{"compound": "thermal ALD of Al3Ti on Al-terminated Al3Ti(110) using Ti(CH3)Cl3 and then AlH(CH3)2", "system": "doses: 10 Pa for 2 s then 100 Pa for 10 s, with 5 s purges", "method": "a mean-field microkinetic model on r2SCAN+rVV10//rev-vdW-DF2 (worse than guessing on published processes)", "remark": "this model missed its lab check; growth from the precursor alone may be false; the model has no sink for the precursor's carbon, so any that stays limits growth; saturation is unsure, as dense layers rebuild the surface; the cycles deposit an excess of the co-reactant's metal, off the film's composition, with solid C favoured; the amount may depend on the film's assumed reach; the co-reactant alone keeps depositing its own metal", "net Ti gain per ALD cycle at a substrate temperature of 300 °C [atoms/nm²]": 11, "net Ti gain per ALD cycle at a substrate temperature of 400 °C [atoms/nm²]": 12}